Simulation summary

| Formula | Case | Functional | Remark | Result |
|---|---|---|---|---|
| Ta(CH3)NCl2* dissociation into TaNCl2* + CH3* on the nitrogen-terminated (10-11) surface of ε-TaN | - | r2SCAN+rVV10//rev-vdW-DF2 | the same calculation in rev-vdW-DF2 missed its lab check; an earlier saddle may be higher | barrier height from the adsorbed reactant to the transition state 0.59 eV |
| Sc_Si defect 2.3 Å beneath the Mo/Si-terminated tetragonal MoSi2(110) surface | - | rev-vdW-DF2 | this method missed its lab check on pure metals | substitutional energy of Sc at the Si site (μ_Sc and μ_Si from the pure solids) 0.98 eV; segregation energy E_seg with respect to the same type of site at a depth of 4.5 Å (negative if this site is favoured) -0.08 eV |
| beta-gallium oxide | C_O-Li_i, charge 0, spin 1/2, on the O site with 4 Ga at a mean 2.01 Å, about C1 symmetry, nucleus: Ga with 5 O at 1.89 to 2.14 Å, 1 C at 2.00 Å and 1 Li at 2.27 Å, 2.0 Å from the atom with the most spin | DFT-HSE06 | this charge is never the stable one | nuclear quadrupole coupling constant (NQCC) of gallium-69 -52.2 MHz; η 0.21; spin-up minus spin-down electron count in the atom's Voronoi cell -0.002 electrons; s-orbital spin population in the atom's PAW sphere -0.006 electrons; integrated p spin density inside the atomic PAW sphere -0.004 electrons; d contribution to the site's PAW-sphere spin magnetisation 0.003 electrons |
| polar orthorhombic (Pca21) HfO2 with Sc on 6.25% of the cation sites and V on 6.25% of the cation sites | stress-free, one quasi-random Hf28Sc2V2O64 cell | DFT-PBEsol | not checked against measurements | mean optical dielectric constant 5.44 |